First-principles data

DFT-LDA run on NiV2Ta3 in Cmmm, #65 finished: density of states within about 0.4 eV of the Fermi energy = 1.181 states/eV per atom
DFT (PBEsol) run on AuIr3Ca2Ge4 in P-4m2, #115 finished: density of states within about 0.4 eV of the Fermi energy = 0.548 states/eV per atom
r2SCAN meta-GGA run on ordered Ca0.5Sr0.5Cd in R3m, #160 (remark: doubtful) finished: density of states within about 0.4 eV of the Fermi energy = 0.757 states/eV per atom
BEEF-vdW run on CsF2 in I4/mmm, #139, Cs-site K (K_Cs), 12.5% K doping finished: density of states within about 0.4 eV of the Fermi energy = 0.837 states/eV per atom
HISS run on InLa4Te3 in I4/mmm, #139, In-site Pb (Pb_In), 1 of 4 replaced finished: density of states within about 0.4 eV of the Fermi energy = 0.326 states/eV per atom
HSE06 hybrid DFT run on ZrHf5C3N3 in P3m1, #156, neutral Hf-site vacancy (V_Hf) (site 1 of 5), 36-atom supercell finished: density of states within about 0.4 eV of the Fermi energy = 0.161 states/eV per atom
optB88-vdW run on VMg2O4 in Fd-3m, #227, Mg-site Ag (Ag_Mg), 1 of 8 replaced finished: density of states within about 0.4 eV of the Fermi energy = 0.343 states/eV per atom, spin polarization near the Fermi level = 95.52 %, net spin magnetic moment per cell = 3 μ_B, largest local magnetic moment (spin contribution) = 0.880 μ_B
DFT (PBEsol) run on Fe4MnSc in F-43m, #216, neutral antisite Fe on the Mn sublattice (Fe_Mn), 24-atom supercell finished: density of states within about 0.4 eV of the Fermi energy = 0.967 states/eV per atom, spin polarization near the Fermi level = 23.20 %, net spin magnetic moment per cell = 38.36 μ_B, largest local magnetic moment (spin contribution) = 3.234 μ_B
TM run on InPd4Sr in F-43m, #216 finished: density of states within about 0.4 eV of the Fermi energy = 0.450 states/eV per atom
r2SCAN meta-GGA run on TiFeIrIn in F-43m, Pt substituting for Ir, 1 in 8 (remark: doubtful: the cell isn't fully relaxed) finished: density of states within about 0.4 eV of the Fermi energy = 0.769 states/eV per atom, spin polarization near the Fermi level = -28.72 %, net spin magnetic moment per cell = 13.71 μ_B, largest local magnetic moment (spin contribution) = 2.524 μ_B
r2SCAN-L run on GaPtZr4 in P4/mcc, #124 finished: density of states within about 0.4 eV of the Fermi energy = 1.207 states/eV per atom
r2SCAN+rVV10 run on W, Ta substitutional (Ta_W), 1 of 32 replaced finished: density of states within about 0.4 eV of the Fermi energy = 0.430 states/eV per atom
HSE06 hybrid DFT run on 2H-NbSe2, Nb-site Fe (Fe_Nb), 1 of 8 replaced (remark: doubtful: the cells may be in different spin or electronic states, so their differences needn't come from the stated change) finished: density of states within about 0.4 eV of the Fermi energy = 0.188 states/eV per atom
OFR2 run on Ir2TaMg in P4/mmm, #123, neutral antisite Ta on the Ir sublattice (Ta_Ir), 32-atom supercell finished: density of states within about 0.4 eV of the Fermi energy = 0.587 states/eV per atom
DFT (PBEsol) run on Y2PtSi3 in P6/mmm finished: density of states within about 0.4 eV of the Fermi energy = 0.341 states/eV per atom
HSE06 hybrid DFT run on CuPt7 in Fm-3m, #225 finished: density of states within about 0.4 eV of the Fermi energy = 0.845 states/eV per atom
r2SCAN meta-GGA run on PbAu2Yb2 in P4/mbm, #127, Pb-site Sn (Sn_Pb), 1 of 6 replaced (remark: doubtful: the average over energy may be far from the value at the Fermi level itself, and can even change the other way) finished: density of states within about 0.4 eV of the Fermi energy = 4.564 states/eV per atom
r2SCAN+rVV10 run on Ta4IrCo in P4/mcc finished: density of states within about 0.4 eV of the Fermi energy = 0.809 states/eV per atom
r2SCAN+SOC run on Al2AuBaGe in I4mm, #107 finished: density of states within about 0.4 eV of the Fermi energy = 0.294 states/eV per atom
HSEsol run on CuNi6Co5 in Cmmm, #65 (remark: doubtful: the run may have ended in a false, metastable or unconverged electronic or spin state) finished: density of states within about 0.4 eV of the Fermi energy = 0.348 states/eV per atom, spin polarization near the Fermi level = -38.73 %
mBEEF run on Nb3Te in Pm-3n, #223, Te-site N (N_Te), 1 of 8 replaced finished: density of states within about 0.4 eV of the Fermi energy = 0.538 states/eV per atom
N12 run on Fe15Pd in Pm-3m, neutral Pd-on-Fe antisite (site 1 of 4), 32-atom cell finished: density of states within about 0.4 eV of the Fermi energy = 0.923 states/eV per atom, spin polarization near the Fermi level = -19.20 %, net spin magnetic moment per cell = 74.03 μ_B, largest local magnetic moment (spin contribution) = 2.600 μ_B
r2SCAN+SOC run on TaHf2C2N in P3m1, #156, neutral Hf-site vacancy (V_Hf) (next to 3 C and 3 N), 54-atom supercell finished: density of states within about 0.4 eV of the Fermi energy = 0.211 states/eV per atom
DFT (PBEsol) run on InHf6N in R-3, #148 finished: density of states within about 0.4 eV of the Fermi energy = 0.817 states/eV per atom
r2SCAN-L run on In4AuPd3Ba2 in C222, #21, Ba-site Sr (Sr_Ba), 1 of 6 replaced finished: density of states within about 0.4 eV of the Fermi energy = 0.557 states/eV per atom
DFT (PBEsol) run on InIr2Sc in P4/mmm, #123, Ir-site Ag (Ag_Ir), 1 of 16 replaced finished: density of states within about 0.4 eV of the Fermi energy = 0.294 states/eV per atom
DFT-LDA run on NbHf2S3Te3 in P3m1, #156 finished: density of states within about 0.4 eV of the Fermi energy = 0.445 states/eV per atom
HSE06 hybrid DFT run on Hf3Si2 in P4/mbm, #127, Si-site Pd (Pd_Si), 4.17% Pd doping finished: density of states within about 0.4 eV of the Fermi energy = 0.510 states/eV per atom
r2SCAN+rVV10 run on Rh3VLa2As4 in C222, #21, As-site Si (Si_As) (site 2 of 3), 1 of 12 replaced finished: density of states within about 0.4 eV of the Fermi energy = 0.466 states/eV per atom, spin polarization near the Fermi level = 9.35 %, net spin magnetic moment per cell = 6.849 μ_B, largest local magnetic moment (spin contribution) = 2.197 μ_B
HISS run on GaAu2Sr5 in Fmmm, #69, neutral Ga-site vacancy (V_Ga), 32-atom supercell finished: density of states within about 0.4 eV of the Fermi energy = 0.617 states/eV per atom
r2SCAN meta-GGA run on PtCo7 in Fm-3m, #225 finished: density of states within about 0.4 eV of the Fermi energy = 0.863 states/eV per atom, spin polarization near the Fermi level = -70.92 %, largest local magnetic moment (spin contribution) = 1.982 μ_B, mixing energy relative to Co and Pt in the Fm-3m structure = -11.37 meV per atom
GFN1-xTB (tight binding) run on CSiGe2 in Pmn21, #31 finished: density of states within about 0.4 eV of the Fermi energy = 0.076 states/eV per atom, mixing enthalpy with respect to Pmmn CSi3 and Pmmn CGe3 = -14.60 meV per atom